Rh3TeBr7 (space group P3m1) by r2SCAN+rVV10 => electrons per atom (filled shells, Br 4p) 5.2, band centre from the valence band top (filled shells, Br 4p) -2.98 eV
monoclinic C8H14ClNO (space group P2_1) by r2SCAN+rVV10 => electrons per atom (filled shells, C 2p) 2.9, band centre from the valence band top (filled shells, C 2p) -4.36 eV, electrons per atom (filled shells, H 1s) 0.6, band centre from the valence band top (filled shells, H 1s) -5.65 eV, electrons per atom (filled shells, O 2p) 5.0, band centre from the valence band top (filled shells, O 2p) -4.29 eV
tetragonal TiSn2O6 (space group P4_2/mnm) by r2SCAN meta-GGA => electrons per atom (filled shells, O 2p) 5.0, band centre from the valence band top (filled shells, O 2p) -2.59 eV
monoclinic Cs3InO3 (space group C2/m) by r2SCAN+rVV10 => electrons per atom (filled shells, O 2p) 5.2, band centre from the valence band top (filled shells, O 2p) -0.81 eV
tetragonal neodymium ditelluride (space group P4/nmm) by r2SCAN+rVV10 => electrons per atom (filled shells, Nd 5d) 2.0, electrons per atom (filled shells, Te 5s) 1.8, band centre from the Fermi level (filled shells, Te 5s) -11.52 eV, electrons per atom (filled shells, Te 5p) 4.4, band centre from the Fermi level (filled shells, Te 5p) -3.17 eV
tetragonal Pd6GeSb (space group P4/mmm) by r2SCAN meta-GGA => electrons per atom (filled shells, Pd 4d) 9.3, band centre from the Fermi level (filled shells, Pd 4d) -3.22 eV, electrons per atom (filled shells, Ge 4s) 1.5, band centre from the Fermi level (filled shells, Ge 4s) -8.96 eV, electrons per atom (filled shells, Ge 4p) 2.5, band centre from the Fermi level (filled shells, Ge 4p) -4.74 eV
orthorhombic Na2LuWO4(PO4) (space group Ibca) by r2SCAN meta-GGA => electrons per atom (filled shells, Lu 5d) 1.2, band centre from the valence band top (filled shells, Lu 5d) -3.05 eV, electrons per atom (filled shells, Lu 4f) 14, band centre from the valence band top (filled shells, Lu 4f) -1.29 eV, electrons per atom (filled shells, W 5d) 3.2, band centre from the valence band top (filled shells, W 5d) -3.27 eV
monoclinic SrAg(SeO3)2 (space group C2/c) by r2SCAN meta-GGA => electrons per atom (filled shells, Ag 4d) 9.4, band centre from the valence band top (filled shells, Ag 4d) -3.40 eV, electrons per atom (filled shells, Se 4p) 2.1, band centre from the valence band top (filled shells, Se 4p) -5.22 eV, electrons per atom (filled shells, O 2p) 4.9, band centre from the valence band top (filled shells, O 2p) -3.05 eV
Eu3Ga2As4 (space group C2/c) by r2SCAN+rVV10 => electrons per atom (filled shells, As 4s) 1.4, band centre from the Fermi level (filled shells, As 4s) -11.37 eV, electrons per atom (filled shells, As 4p) 3.7, band centre from the Fermi level (filled shells, As 4p) -3.19 eV
monoclinic YScGeO5 (space group C2/c) by r2SCAN meta-GGA => electrons per atom (filled shells, Y 4d) 1.1, band centre from the valence band top (filled shells, Y 4d) -2.64 eV, electrons per atom (filled shells, Sc 3d) 1.2, band centre from the valence band top (filled shells, Sc 3d) -2.46 eV, electrons per atom (filled shells, Ge 4s) 0.5, band centre from the valence band top (filled shells, Ge 4s) -6.89 eV
orthorhombic Sc2IrPtGa4 (space group Amm2) by r2SCAN meta-GGA => electrons per atom (filled shells, Ga 4s) 1.1, band centre from the Fermi level (filled shells, Ga 4s) -7.02 eV, electrons per atom (filled shells, Ga 4p) 2.3, band centre from the Fermi level (filled shells, Ga 4p) -3.45 eV
Mg2VSbO6 (space group R3) by r2SCAN meta-GGA => electrons per atom (filled shells, O 2p) 5.2, band centre from the valence band top (filled shells, O 2p) -4.48 eV
rhombohedral ScFeCo2 (space group R-3m) by r2SCAN meta-GGA => electrons per atom (filled shells, Sc 3d) 1.9, band centre from the Fermi level (filled shells, Sc 3d) -2.16 eV, electrons per atom (filled shells, Fe 3d) 6.7, band centre from the Fermi level (filled shells, Fe 3d) -2.90 eV, electrons per atom (filled shells, Co 3d) 7.8, band centre from the Fermi level (filled shells, Co 3d) -2.52 eV
orthorhombic CH5N5O (space group Fdd2) by r2SCAN+rVV10 => electrons per atom (filled shells, C 2p) 1.9, band centre from the valence band top (filled shells, C 2p) -6.57 eV, electrons per atom (filled shells, H 1s) 0.5, band centre from the valence band top (filled shells, H 1s) -7.80 eV, electrons per atom (filled shells, O 2p) 4.8, band centre from the valence band top (filled shells, O 2p) -3.15 eV
Na3CeTh2Te6 (space group C2/m) by r2SCAN+rVV10 => electrons per atom (filled shells, Ce 5d) 2.0, electrons per atom (filled shells, Ce 4f) 1.3, band centre from the Fermi level (filled shells, Ce 4f) -0.79 eV, electrons per atom (filled shells, Th 6d) 2.6, electrons per atom (filled shells, Th 5f) 0.5, band centre from the Fermi level (filled shells, Th 5f) -2.74 eV
tetragonal Ta4Nb3Rh (space group P4/mmm) by r2SCAN meta-GGA => electrons per atom (filled shells, Ta 5d) 3.9, band centre from the Fermi level (filled shells, Ta 5d) -2.00 eV, electrons per atom (filled shells, Nb 4d) 4.3, band centre from the Fermi level (filled shells, Nb 4d) -1.81 eV, electrons per atom (filled shells, Rh 4d) 8.2, band centre from the Fermi level (filled shells, Rh 4d) -3.43 eV